Q: What does r²SCAN+rVV10 give for a Pbcn Hf0.5Zr0.5O2 (011) slab in vacuum (3 cation layers) (indexed on a 4.9 × 5.7 × 5.2 Å cell, Hf and Zr in alternate planes, bare) (remark: not checked against measurements; it may have no barrier to the lower form; only metastable)?
A: The specific surface energy (mean of both faces) is 2.08 J m-2, the ΔE vs. bulk monoclinic (P21/c) is 1784.8 meV per cation, the E − E_min (E_min: lowest energy found for this film) is 295 meV per cation and the magnitude of the vacuum potential step across the slab is 0.44 eV.

Q: What does one-shot HSE06 on r²SCAN+rVV10 orbitals and geometries give for a vacuum-separated ZrO2 (101) slab containing 4 cation planes and constructed from the non-centrosymmetric orthorhombic structure (space group Pca2_1) (polar axis c, with 1 × (F⁻ added on the positive face and O replaced by F on the negative face) per 37 Å² cell) (remark: not checked against measurements)?
A: The specific surface energy (mean of both faces, relative to the crystal and free HF and H2O at 0 K) is 0.90 J m-2, the energy with respect to the bulk monoclinic (P21/c) phase and isolated HF and H2O molecules at 0 K is 580.2 meV per cation, the bulk energy of the parent phase with respect to monoclinic P21/c bulk is 62.4 meV per cation, the per-pair energy of placing charges on the bare film's surfaces by reaction with HF and elimination of H2O (negative means energetically favourable) is -3.358 eV and the ionisation energy change ΔIE from the bare film (bulk band-edge reference, two-face average) is 1.17 eV.

Q: What does LDA on r²SCAN+rVV10 geometries give for a free-standing (112) film of 8 cation layers cut from tetragonal (P42/nmc) HfO2 (indexed on a 3.6 × 3.6 × 5.2 Å cell, with 3 × (O replaced by NH) on each face per 36 Å² cell) (remark: not checked against measurements)?
A: The specific surface energy (mean of both faces, relative to the crystal and free NH3 and H2O at 0 K) is 2.91 J m-2, the energy with respect to the bulk monoclinic (P21/c) phase and isolated NH3 and H2O molecules at 0 K is 940.1 meV per cation, the bulk energy of the parent phase with respect to monoclinic P21/c bulk is 114.6 meV per cation and the reaction energy relative to the bare film per O replaced by NH, with NH3 consumed and H2O released (negative if favorable) is 0.754 eV.

Task: estimate the one-shot HSE06 on r²SCAN+rVV10 orbitals and geometries result for a free-standing (110) film of 16 cation layers cut from zinc blende (F-43m) GaN (indexed on a 4.5 × 4.5 × 4.5 Å cell, bare) (remark: not checked against measurements).
Answer: specific surface energy (mean of both faces) 1.94 J m-2, total energy with respect to the bulk wurtzite structure (space group P63mc) 234.3 meV per cation and energy of the crystal that it was cut from relative to the bulk wurtzite (P63mc) phase 17.9 meV per cation

Q: What does PBEsol on r²SCAN+rVV10 geometries give for a free-standing (11-20)-cut membrane of corundum-structured Al2O3 (R-3c) comprising 6 cationic layers (indexed on a 4.8 × 4.8 × 13.0 Å cell, with 4 HF taken up on each face per 36 Å² cell) (remark: not checked against measurements)?
A: The specific surface energy (mean of both faces, relative to the crystal and free HF at 0 K) is -1.19 J m-2, the ΔE vs. bulk α phase (R-3c) + free HF at 0 K is -219.6 meV per cation and the adsorption energy per HF relative to the bare film (negative if favorable) is -1.855 eV.

Task: estimate the LDA on r²SCAN+rVV10 geometries result for an unsupported (001) slab of rutile TiO2 (space group P42/mnm) containing 5 cation layers (bare) (remark: not checked against measurements).
Answer: specific surface energy (mean of both faces) 1.98 J m-2 and magnitude of the vacuum potential step across the slab 0.00 eV

Task: estimate the RPBE//rev-vdW-DF2 result for the (111) surface of CuAl (C2/m) (outer planes as cut: Cu/AlCu/Cu/Al2 at depths of 0.0/0.3/0.7/1.4 Å, axes: 12.1 × 4.1 × 6.9 Å) (remark: not checked against measurements).
Answer: specific surface energy (at mid-range chemical potentials) 1.28 J m-2